Simulation summary

When the aqueous cleavage of the Si-Si bond of Si(SiH3)F2-SiH3 (a cluster model of silicon) by HF2⁻ (2 further explicit waters, etchant at 1 mol/L, associative path) is calculated with LC-ωPBE-D3(BJ)/SMD//B3LYP-D4 (remark: this method missed its lab check; in ωB97M-V/SMD it lies below a neighboring minimum, so is no barrier from that side), the activation free energy from the separated reactants to the first transition state (Si–F bond formation) at 25 °C is 22.3 kJ mol⁻¹ and the Gibbs energy ΔG at 25 °C of the third TS referenced to the separated reactants (Si–O bond formation accompanied by 3 hydrogen transfers) is 68.5 kJ mol⁻¹.
We ran LC-ωPBE-D3(BJ)/SMD//B3LYP-D4 on the acetic-acid-mediated cleavage of the Si-N bond of SiF₃-N(SiH₃)₂ in water (cluster model of silicon nitride) (3 extra explicit H2O, [etchant] = 1 M, associative pathway) (remark: this method missed its lab check; no saddle was found, so a constrained structure stands in for it) and found that its activation free energy from the separated reactants to the first transition state (Si–O bond formation) at 25 °C is 34.1 kJ mol⁻¹.
We ran ωB97M-V/SMD//B3LYP-D4 on the aqueous cleavage of the Si-N bond of Si(NH2)F2-N(SiH3)2 (a cluster model of silicon nitride) by HO2⁻ (keeping its O-O bond) (3 further explicit waters, etchant at 1 mol/L, associative path) (remark: this method missed its lab check; no saddle was found, so a constrained structure stands in for it) and found that its activation free energy from the separated reactants to the first transition state (Si–O bond formation) at 25 °C is 25.9 kJ mol⁻¹.
When the aqueous cleavage of the Si-O bond of SiH2(GeH3)-OH (a cluster model of SiGe) by acid hydrolysis with H3O⁺ (3 further explicit waters, etchant at 1 mol/L, associative path) is calculated with ωB97M-V/SMD//B3LYP-D4 (remark: this method missed its lab check; in ωB97M-V/SMD it lies below a neighboring minimum, so is no barrier from that side; probably too high, as the hydronium must stay beside the bond), the relative Gibbs energy of TS1 (Si-O bond forming and H transfer, 25 °C, separated reactants taken as zero) is 43.7 kJ mol⁻¹ and the ΔG‡ of the second TS (Si–O scission with H transfer, 25 °C) measured from the separated reactants is 45.9 kJ mol⁻¹.
When Si-Br bond cleavage in Si(SiH₃)₃-Br (cluster model of halogen-etched Si) by aqueous HF₂⁻ (1 extra explicit H2O, 1 M etchant, associative mechanism) is calculated with PBE0-D3(BJ)/SMD//B3LYP-D4 (remark: this method missed its lab check; no saddle was found, so a constrained structure stands in for it; in ωB97M-V/SMD it lies below a neighboring minimum, so is no barrier from that side; with so few waters the separated reactants lie too high, so the etchant seems too reactive), the activation free energy from the separated reactants to the first transition state (Si–F bond formation) at 25 °C is 32.8 kJ mol⁻¹.
When the reaction in which HF₂⁻, accompanied by NH₄⁺, splits the Si–N bond of the silicon nitride model fragment Si(NH₂)F₂-N(SiH₃)₂ in an aqueous medium (associative reaction path, 1 M etchant as a preformed complex, 3 added explicit waters) is calculated with ωB97M-V/SMD//B3LYP-D4 (remark: this method missed its lab check; in ωB97M-V/SMD it lies below a neighboring minimum, so is no barrier from that side), the relative Gibbs energy of TS1 (Si-F bond forming and H transfer, 25 °C, separated reactants taken as zero) is 32.1 kJ mol⁻¹ and the fourth transition-state free energy with respect to infinitely separated reactants (hydrogen transfer, 25 °C) is -52.3 kJ mol⁻¹.
We ran PBE0-D3(BJ)/SMD//B3LYP-D4 on the silicon nitride wet-etch step in which aqueous HF with acetic acid breaks the Si-N bond of the model cluster Si(NH₂)₂(OH)-NHSiH₃ (associative reaction path, 1 M etchant as a preformed complex, 3 added explicit waters) (remark: this method missed its lab check) and found that its activation free energy from the separated reactants to the first transition state (Si–F bond formation) at 25 °C is 1.0 kJ mol⁻¹ and its ΔG(TS3, Si–O formation) vs. separated reactants at 25 °C is -38.5 kJ mol⁻¹.
We ran r2SCAN-D4/SMD//B3LYP-D4 on aqueous Si-O scission with OH⁻ as the etching species (Si(OSiH₃)F₂-OSiH₃ cluster for SiO₂) (2 extra explicit H2O, [etchant] = 1 M, associative pathway) (remark: this method missed its lab check) and found that its relative Gibbs energy of TS1 (Si-O bond forming and H transfer, 25 °C, separated reactants taken as zero) is 19.9 kJ mol⁻¹, its relative Gibbs energy of the intermediate adduct (25 °C, separated reactants taken as zero) is -60.9 kJ mol⁻¹, its Gibbs free energy of TS2 (Si–O bond cleavage) relative to the separated reactants at 25 °C is -7.8 kJ mol⁻¹ and its ΔG(separated reactants → product complex) at 25 °C is -55.2 kJ mol⁻¹.
When aqueous-phase oxidative attack of H₂SO₅ on the Ge–Ge bond of a Ge(GeH₃)(OH)₂-GeH₃ cluster representing germanium (+3 explicit H2O, [preassociated etchant] = 1 M, stepwise oxidation) is calculated with r2SCAN-D4/SMD//B3LYP-D4 (remark: this method missed its lab check; no saddle was found, so a constrained structure stands in for it), the relative Gibbs energy of TS1 (Ge-O bond forming and H transfer, 25 °C, separated reactants taken as zero) is 57.2 kJ mol⁻¹.
We ran ωB97M-V/C-PCM//B3LYP-D4 on the aqueous cleavage of the Si-B bond of SiF3-BH3⁻ (a cluster model of boron-doped silicon) by HF (3 extra explicit H2O, [etchant] = 1 M, associative pathway) (remark: this method missed its lab check; in ωB97M-V/SMD it lies below a neighboring minimum, so is no barrier from that side) and found that its relative Gibbs energy of TS1 (Si-F bond forming and H transfer, 25 °C, separated reactants taken as zero) is 85.3 kJ mol⁻¹.
We ran ωB97M-V/C-PCM//B3LYP-D4 on the aqueous cleavage of the Ti-O bond of Ti(OH)3-OTi(OH)3 (a cluster model of TiO2) by HF (1 further explicit water, etchant at 1 mol/L, a path on which the metal first binds the new group) (remark: this method missed its lab check; in ωB97M-V/SMD it lies below a neighboring minimum, so is no barrier from that side; includes the metal's uptake of water; the metal may hold too few waters; forms with a further bridge, which can be much lower, were left out) and found that its relative Gibbs energy of TS1 (Ti-F bond forming and H transfer, 25 °C, separated reactants taken as zero) is 6.6 kJ mol⁻¹.
We ran PBE0-D3(BJ)/SMD//B3LYP-D4 on NH₃ attack on a WO₂(OH)-OWO₂OH cluster representing WO₃ with W–O bond rupture in aqueous medium (3 additional explicit water molecules, 1 M etchant, pathway in which the metal first binds the incoming group) (remark: this method missed its lab check; includes the metal's uptake of water; the metal may hold too few waters; forms with a further bridge, which can be much lower, were left out) and found that its activation free energy from the separated reactants to the first transition state (W–N bond formation) at 25 °C is -4.6 kJ mol⁻¹, its intermediate free energy referenced to the free reactants (bond not yet broken, entering group other than water bonded to the metal, 25 °C) is -42.3 kJ mol⁻¹, its Gibbs free energy of TS2 (W–O bond cleavage) relative to the separated reactants at 25 °C is -7.5 kJ mol⁻¹ and its ΔG(separated reactants → product complex) at 25 °C is -22.5 kJ mol⁻¹.